First-principles data

Ta2VCo2Ni (C2/m) by r²SCAN => mean distance from the Ni site to its 6 nearest neighbours 2.410 Å